Computed values

r²SCAN+rVV10 run on rhombohedral Sr-Cu-Ga compound SrCu2Ga (R-3m, #166), wavelength: 633, thickness: 10 finished: redness a* = 8, yellowness b* = 9, chroma C* = 12, share of sunlight that a flat surface absorbs = 33 %, transmittance of daylight through a film 10 nm thick = 53 %, width of the hyperbolic range of photon energy = 0.44 eV
HSE06 with spin-orbit coupling run on chalcopyrite AgGaTe2 finished: Rashba coefficient of the conduction edge in HSE06 = 0.09 eV Å, Rashba coefficient of the valence edge in HSE06 = 0.47 eV Å, overall share of the conduction edge's spins on one axis in HSE06 = 50 %, excess of the least direct gap over the band gap with spin-orbit coupling in HSE06 = 0.00 eV, overall share of the valence edge's spins on one axis in HSE06 = 50 %, valley splitting of the valence edge in HSE06 = 0.000 meV
r²SCAN, averaged at 300 K run on LiCaN (P42/mmc) finished: mean hole mass = 1.11 mₑ
r²SCAN, of the electrons alone, at long wavelengths run on orthorhombic ordered K0.75Na0.25F (Fmm2, #42) finished: refractive index = 1.382, birefringence = 0.004
r2SCAN run on cubic iron zirconium sulfide (FeZrS) (F-43m, #216) finished: electronic permittivity = 19.40, lowest optical vibration = 230 cm⁻¹, highest vibration at Γ, with the longitudinal shift = 335 cm⁻¹, largest principal refractive index = 4.40, mean Born charge of Fe = -6.08 e
an independent-particle absorption spectrum (r²SCAN+rVV10, shifted to HSE06's gap) run on orthorhombic Na3VOS3 (Cmc2_1, #36), gap: HSE06, wavelength: 589, thickness: 500 finished: calculated height of the onset of absorption above the band gap = 0.10 eV, spread of the onset of absorption between polarisations = 0.20 eV, absorption coefficient at 589 nm = 0.00 per μm, limiting solar efficiency of a film 500 nm thick = 4.9 %, refractive index at 589 nm = 2.33, birefringence at 589 nm = 0.414
HSE06+D3 run on rhombohedral molybdenum selenide (MoSe2) (R3m, #160) finished: calculated least direct gap = 2.11 eV, density = 7.47 g/cm³; vs experiment: MoSe2 (P63/mmc): smallest direct gap = 1.57 eV (300 K, A exciton transition energy, exciton binding not added); MoSe2 (hexagonal, P63/mmc): density = 6.9 g/cm³ (298 K)
G0W0 with the Bethe-Salpeter equation (from r²SCAN) run on monoclinic GeF3 (P2_1, #4) finished: calculated optical gap by G0W0 and the Bethe-Salpeter equation = 6.78 eV, energy of the lowest direct exciton by G0W0 and the Bethe-Salpeter equation = 6.78 eV, calculated binding energy of the exciton that the optical gap counts = 1.11 eV
r²SCAN+rVV10, Reuss's bound at 300 K run on KNaTe (P4/nmm) finished: Reuss bulk modulus at 300 K by r2SCAN with dispersion forces = 17.3 GPa
r²SCAN, with a core hole run on tetragonal Li-Ti-Ir compound LiTiIr2 (P4/mmm, #123), element: Ir finished: mean Ir 4f7/2 binding energy with a core hole = 59.83 eV, range of the Ir 4f7/2 binding energies over the sites = 0.00 eV
r2SCAN run on tetragonal beryllium tungsten nitride (Be3WN4) (I-42m, #121) finished: electronic permittivity by r2SCAN = 5.92
r2SCAN run on Mg5ScAl7Si5N18 (P1) finished: largest transverse coefficient e31,f of a clamped film = 1.49 C/m², largest harvesting figure e31,f²/ε = 20.0 GPa
r2SCAN run on rhombohedral La2CBr (R-3m, #166) finished: net moment = 0.00 μB/atom
PBEsol, of the electrons alone run on hexagonal barium lanthanum silver chloride (BaLaAgCl6) (P-6, #174) finished: refractive index = 1.993, birefringence = 0.034
r²SCAN+rVV10 run on orthorhombic cesium palladium sulfide (Cs2PdS2) (Immm, #71) finished: calculated Kane energy of the transition across the least direct gap = 0.00 eV
r2SCAN run on rhombohedral Sc3B2NS (R3m, #160) finished: energy of formation = -1.56 eV/atom